## single Mg impurity in phosphosilicate glass at 1 P : 8 Si, q = +2, average of the lowest-energy sites of the cells
r2SCAN meta-GGA results
remark: this method missed its lab check; the glass is a bond-switching model
shortest interatomic distance from Mg: 1.93 Å